Computed values

Calculations on strontium incorporated on the hafnium sublattice neighboring a hydrogen interstitial defect in monoclinic HfO2 [P21/c, no. 14] (total spin moment of 1 μB in the 0 charge state and 0 μB in the -1 charge state) with DD-r²SCAN (remark: one charge is never the lowest (negative U); such barriers missed their lab check, and real ones can be far lower) yield a classical capture barrier from the configuration-coordinate curves (electron capture at charge 0) of 1.51 eV.